{"compound": "an extra La atom in amorphous Ga2O3", "system": "charge +3, mean over cells", "method": "HSE06 on r²SCAN geometries", "remark": "not checked against measurements; a learned potential made the glass", "E_m for migration 10 Å away from the lowest-energy site [eV]": 3.63}
{"compound": "Pd interstitial in hydrogenated amorphous silicon nitride (a-SiN:H, 20 at.% H)", "system": "q = 0 e, averaged over the simulation cells", "method": "r²SCAN+rVV10 on r²SCAN geometries", "remark": "not checked against measurements; the glass is a bond-switching model; the guest binds to a flaw of the glass in some cells", "E_m for migration 10 Å away from the lowest-energy site [eV]": 1.47}
{"compound": "an extra Rh atom in amorphous La2O3", "system": "charge +1, mean over cells", "method": "PBEsol on r²SCAN geometries", "remark": "not checked against measurements; a learned potential made the glass; a lower path may be missing; the glass settles at the lowest site, which raises the barrier", "E_m for migration 10 Å away from the lowest-energy site [eV]": 2.70}
{"compound": "an extra Rh atom in amorphous MgSiO3", "system": "charge +1, mean over cells", "method": "r²SCAN+rVV10 on r²SCAN geometries", "remark": "not checked against measurements; a learned potential made the glass; the glass settles at the lowest site, which raises the barrier", "E_m for migration 10 Å away from the lowest-energy site [eV]": 2.39}
{"compound": "an extra Mo atom in amorphous Na2Si2O5", "system": "charge 0, mean over cells", "method": "r²SCAN+rVV10 on r²SCAN geometries", "remark": "not checked against measurements; a learned potential made the glass; a lower path may be missing; a saddle is unconfirmed; an electronic state is unsure", "E_m for migration 10 Å away from the lowest-energy site [eV]": 3.83}
{"compound": "single interstitial Mo atom in a-GeS₂", "system": "q = +1 e, averaged over the simulation cells", "method": "DD-PBE0 on r²SCAN geometries", "remark": "not checked against measurements; a learned potential made the glass; the guest binds to a flaw of the glass in some cells; a lower path may be missing", "E_m for migration 10 Å away from the lowest-energy site [eV]": 2.72}
{"compound": "a-C:H (36% H) containing one added Rh atom", "system": "q = 0 e, averaged over the simulation cells", "method": "r²SCAN", "remark": "not checked against measurements; the glass is a bond-switching model", "E_m for migration 10 Å away from the lowest-energy site [eV]": 2.51}
{"compound": "extra cobalt atom in organosilicate glass (SiCOH) with one methyl group per three Si", "system": "q = 0 e, averaged over the simulation cells", "method": "HSE06 on r²SCAN geometries", "remark": "not checked against measurements; the glass is a bond-switching model; an electronic state is unsure", "E_m for migration 10 Å away from the lowest-energy site [eV]": 1.56}
{"compound": "single interstitial Rh atom in a-Al₂SiO₅", "system": "q = 0 e, averaged over the simulation cells", "method": "DD-PBE0 on r²SCAN geometries", "remark": "not checked against measurements; a learned potential made the glass", "E_m for migration 10 Å away from the lowest-energy site [eV]": 1.97}
{"compound": "single interstitial Mo atom in a-ZnSnO₃", "system": "q = +5 e, averaged over the simulation cells", "method": "r²SCAN+rVV10 on r²SCAN geometries", "remark": "not checked against measurements; a learned potential made the glass; charge or spin leaves the guest in some cells; a saddle is unconfirmed; a lower path may be missing", "E_m for migration 10 Å away from the lowest-energy site [eV]": 7.75}
{"compound": "single interstitial Sr atom in a-AlN", "system": "q = +2 e, averaged over the simulation cells", "method": "DD-PBE0 on r²SCAN geometries", "remark": "not checked against measurements; a learned potential made the glass; a lower path may be missing", "E_m for migration 10 Å away from the lowest-energy site [eV]": 4.28}
{"compound": "one extra Sc atom in amorphous SiC:H containing 42% H", "system": "q = +1 e, averaged over the simulation cells", "method": "DD-PBE0 on r²SCAN geometries", "remark": "not checked against measurements; the glass is a bond-switching model; a lower path may be missing", "E_m for migration 10 Å away from the lowest-energy site [eV]": 3.11}
{"compound": "one excess Mo atom in hydrogenated a-SiCN at 21 at.% H", "system": "q = 0 e, averaged over the simulation cells", "method": "r²SCAN", "remark": "not checked against measurements; the glass is a bond-switching model; the guest binds to a flaw of the glass in some cells; a lower path may be missing; the glass settles at the lowest site, which raises the barrier", "E_m for migration 10 Å away from the lowest-energy site [eV]": 5.53}
{"compound": "single La impurity atom in densified SiO₂ glass", "system": "q = +1 e, averaged over the simulation cells", "method": "HSE06 on r²SCAN geometries", "remark": "not checked against measurements; the glass is a bond-switching model", "E_m for migration 10 Å away from the lowest-energy site [eV]": 3.32}
{"compound": "single interstitial Mg atom in a-La₂O₃", "system": "q = +2 e, averaged over the simulation cells", "method": "DD-PBE0 on r²SCAN geometries", "remark": "not checked against measurements; a learned potential made the glass; may be too low, as a lower state was found; a lower path may be missing", "E_m for migration 10 Å away from the lowest-energy site [eV]": 3.30}
{"compound": "single interstitial Ir atom in a-Sc₂O₃", "system": "q = +1 e, averaged over the simulation cells", "method": "PBEsol on r²SCAN geometries", "remark": "not checked against measurements; a learned potential made the glass; a saddle is unconfirmed; a lower path may be missing", "E_m for migration 10 Å away from the lowest-energy site [eV]": 3.41}
{"compound": "single interstitial In atom in a-Y₂O₃", "system": "q = +1 e, averaged over the simulation cells", "method": "PBEsol on r²SCAN geometries", "remark": "not checked against measurements; a learned potential made the glass", "E_m for migration 10 Å away from the lowest-energy site [eV]": 3.53}
{"compound": "single interstitial Ni atom in a-MgAl₂O₄", "system": "q = 0 e, averaged over the simulation cells", "method": "PBEsol on r²SCAN geometries", "remark": "not checked against measurements; a learned potential made the glass", "E_m for migration 10 Å away from the lowest-energy site [eV]": 2.26}
{"compound": "an extra Pd atom in amorphous InGaZnO4", "system": "charge +2, mean over cells", "method": "DD-PBE0 on r²SCAN geometries", "remark": "not checked against measurements; a learned potential made the glass; a saddle is unconfirmed; a lower path may be missing", "E_m for migration 10 Å away from the lowest-energy site [eV]": 3.03}